DFT results

Formula & System & Functional & Remark & Energy of the heaped or upright form less the flat-lying form [eV] \\
\hline
5-atom Cu cluster on Ru(0001), with a full layer of H in fcc hollows & unreacted with the surface & RPBE & the same calculation in r2SCAN+rVV10 missed its lab check & -0.16 \\
adsorbed Pt cluster of size n = 3 on an isolated MoS$_{2}$ monolayer with a 1/16 fraction of S vacancies in its top S plane & unreacted with the surface & r2SCAN+rVV10 & this method missed its lab check & 0.78 \\
a 5-atom Mg cluster on bare cubic TaN(100), distorted & unreacted with the surface & r2SCAN+rVV10 & this method missed its lab check; a larger cell may hold a lower, longer shape; the slab's magnetism may be an artefact; a soft, vacancy-free slab, unlike the real crystal & 0.70 \\
TiN(100)-supported Pd_6 cluster (bare support) & unreacted with the surface & PBEsol & the same calculation in r2SCAN+rVV10 missed its lab check; a larger cell may hold a lower, longer shape & -0.27 \\
Mo_2 cluster on 1L-WS$_{2}$ & unreacted with the surface & r2SCAN+rVV10 & this method missed its lab check & 0.17 \\
Au_3 on clean W-terminated WC(0001) & unreacted with the surface & RPBE & the same calculation in r2SCAN+rVV10 missed its lab check & 0.47 \\
a 4-atom W cluster on α-cristobalite SiO2(101) with 4.9 Si-CH3 per nm² & unreacted with the surface & HSE06+D3(BJ)//r2SCAN+rVV10 & the same calculation in r2SCAN+rVV10 missed its lab check; a lower flat form between the capping groups may have been missed; the flat form isn't level & -0.83 \\
In_5 on clean tetragonal W$_{2}$N(001) (β-Mo$_{2}$N structure) & unreacted with the surface & r2SCAN+rVV10 & this method missed its lab check; the program warned about an electronic state; the slab's magnetism may be an artefact; the surface is metastable, as it has a lower form & 0.77 \\
a 4-atom Ag cluster on Pt(111) & unreacted with the surface & r2SCAN+rVV10 & this method missed its lab check; the program warned about an electronic state & 0.80 \\
Rh4 cluster on a (0001)-oriented α-Al$_{2}$O$_{3}$ substrate fluorinated to a surface density of 15.3 bridging F/nm² & unreacted with the surface & PBEsol & the same calculation in r2SCAN+rVV10 missed its lab check & -0.04 \\
supported Mo_4 cluster on 1L SnS$_{2}$ (1T polytype) & unreacted with the surface & HSE06+D3(BJ)//r2SCAN+rVV10 & the same calculation in r2SCAN+rVV10 missed its lab check; rests on an intact structure that is metastable against reacting with the surface; the program warned about an electronic state; the flat form isn't level & -0.94 \\
6-atom copper cluster adsorbed on the (2×1)-reconstructed Si(100) surface passivated by one NH$_{2}$ and one H per dimer, with all NH$_{2}$ aligned on one side of the row & unreacted with the surface & r2SCAN+rVV10 & this method missed its lab check; an atom lies within the surface; a larger cell may hold a lower, longer shape; rests on an intact structure that is metastable against reacting with the surface; the flat form isn't level & -0.45 \\